crystal, symmetry, system, method, remark, result
Ni4Ta, I4/m, -, EAM (force field), -, volume 12 Å³ per atom
WAg2Cu, I4/mmm, -, PET-OMat-S (machine-learned potential), -, lowest optical phonon at the zone centre (negative if imaginary) 106.5 cm⁻¹
FScSe, P4/nmm, -, DFT (r2SCAN), -, energy of formation -2.9 eV per atom
corundum-type iridium(III) oxide, -, -, hybrid DFT (HSE06), -, mean electron mass 1.85 electron masses
Se4Sr5Te, Immm, -, hybrid DFT (HSE06), -, calculated smallest direct gap 2.957 eV; hole mass (harmonic mean over directions) 0.467 m_e; shear modulus (Hill average) 27.15 GPa; Young's modulus (Hill average) 66.83 GPa; Poisson's ratio (Hill average) 0.231; longitudinal speed of sound in a polycrystal 4.128 km/s
Au2GaSr, R-3m, -, DFT (r2SCAN), -, bulk modulus 63 GPa
Ge2MoSi2Ti, Amm2, +1% uniaxial strain along [001], DFT-PBEsol, -, "density of states within about 0.2 eV of the Fermi level 0.424 states/eV per atom; energy relative to the unstrained cell 1.346 meV/atom; uniaxial stress, positive in tension 3.051 GPa"
Al5RhTi2, Cmmm, -, DFT-PBEsol, -, calculated band gap 0.0 eV
HgSe3Te2Zn4, Imm2, -, DFT-PBEsol, -, volume 26 Å³ per atom
B2BaSiTe6, P1, -, M05-2X, -, calculated smallest direct gap 4.492 eV
CN2VZr2, Cm, -, BLYP, doubtful: it includes the strain energy of another functional's geometry, energy of formation -1.0 eV per atom
Hf2N3Y, P-3m1, -, SevenNet-0 (machine-learned potential), -, shear modulus (Hill average) 97.43 GPa; Young's modulus (Hill average) 253.4 GPa; elastic constant C11 342.6 GPa; elastic constant C12 147.0 GPa; elastic constant C13 153.3 GPa; elastic constant C33 313.0 GPa
Pb2SSeSnTe, Imm2, -, hybrid DFT (HSE06), without LO-TO splitting, top optical phonon 177 cm⁻¹
NaCl-type zinc selenide, -, "+3% biaxial strain in the (001) plane, other dimensions held", DFT (LDA), -, "density of states within about 0.2 eV of the Fermi level 0.375 states/eV per atom; mean Fermi velocity 4.855 10⁵ m/s; energy relative to the unstrained cell 18.80 meV/atom; mean in-plane stress, positive in tension 5.197 GPa"
silver arsenate, R3c, -, DFT (r2SCAN), -, lowest optical phonon at the zone centre (negative if imaginary) 29.14 cm⁻¹
SrCaY2Au4Zn4, C2/m, -2.4% biaxial strain in the (001) plane, DFT (r2SCAN), -, volume 22 Å³ per atom
tungsten aluminum boride MAB phase, -, -, hybrid DFT (HSE06), -, density of states within about 0.2 eV of the Fermi level 0.165 states/eV per atom
CoNi2Zn3, P4/mmm, -, DFT (LDA), -, density of states within about 0.2 eV of the Fermi level 0.507 states/eV per atom
Cd2Hg2SSeTe2, Cmm2, -, DFT (r2SCAN), -, density 6.594 g/cm³; mean distance to the nearest neighbour 2.661 Å; lattice constant a 8.928 Å; lattice constant b 8.946 Å; lattice constant c 6.257 Å; mean distance from Cd to its 4 nearest neighbours 2.722 Å
HfSiC2, Pmc21, -, DFT-PBEsol, without LO-TO splitting, top optical phonon 853 cm⁻¹
GaMoNbSc, P4mm, +1% biaxial strain in the (110) plane, HISS, -, calculated band gap 0.0 eV
CuGe2P3, Cm, -, hybrid DFT (HSE06), -, volume 19 Å³ per atom
Li2SiSrTe4, I-42m, -, DFT-PBEsol, without LO-TO splitting, top optical phonon 351 cm⁻¹
Ag2Cu3Ir, P-3m1, -, MACE-MPA-0 (machine-learned potential), -, lowest optical phonon at the zone centre (negative if imaginary) 37.48 cm⁻¹